Calculated properties

When gaseous SnF2Br2 (name: dibromodifluorotin) is calculated with ωB97M-V//ωB97X-D3(BJ) (remark: not checked against measurements), the vertical ionization energy is 11.65 eV, the adiabatic ionization energy is 11.13 eV, the vertical electron affinity is 1.43 eV, the adiabatic electron affinity is 2.65 eV and the anion vertical detachment energy is 3.78 eV.